DFT results

Within PET-OMat-S+D3(BJ) (machine-learned potential), monoclinic VSn4S10 (C2/m) is found to have an E_form of -0.6 eV/atom.